Fe2CoNi3 [Cmmm], (100) surface, 3.5 Å film; MEAM (force field); surface energy 2.08 J/m2